{"formula": "gaseous IrF5", "xc": "PBE0-D3(BJ)", "r_min(Ir–F), centre to ligand [angstrom]": 1.818, "longest Ir-F bond length, centre to ligand [angstrom]": 1.877, "IAO charge on the central Ir [e]": 2.22, "Bader charge of the central Ir atom [e]": 2.49}